{"formula": "pristine Ru(0001)", "case": "reaction RuO4 → RuO3* + O* at a full inhibitor layer of ethanol (bound by EtOH → C2H5O* + ½ H2; 5.7 per nm²), less one molecule per cell,, 1.57 nm² supercell", "xc": "r2SCAN+rVV10", "remark": "not checked against measurements; other bonds change too; the inhibitors move aside, over an unknown barrier", "adsorbed-product state energy with respect to the isolated reactants [eV]": -5.47}